compound, symmetry, system, method, remark, "shortest As–Al bond length, q = -3 [Å]"
scandium aluminum nitride ScAl₇N₈, Cm, "Asᵢ center, alloy with ordered site occupancies", hybrid DFT (HSE06), the guest may have taken a host atom's site, 2.26